{"compound": "full-Heusler TaFe2Ga", "method": "PBEsol", "remark": "without LO-TO splitting", "highest zone-center phonon frequency [cm⁻¹]": 294}
{"compound": "ordered Mg0.5Cd0.5Se", "space_group": "R3m", "system": "uniaxial [0001] strain of -3.6%", "method": "mTASK", "computed smallest direct gap [eV]": 3.135}
{"compound": "titanite-type CaGe2O5", "space_group": "C2/c", "system": "+1% biaxial strain in the (001) plane", "experiment": "unstrained CaGe2O5 (phase not stated): static permittivity = 10.9 (ceramic, at 10 GHz)", "method": "PBEsol", "static dielectric constant": 12.4}
{"compound": "hexagonal-diamond Ge", "system": "uniaxial [1-100] strain of -2%", "method": "optB88-vdW", "lowest optical phonon at the zone centre (negative if imaginary) [cm⁻¹]": 47.74}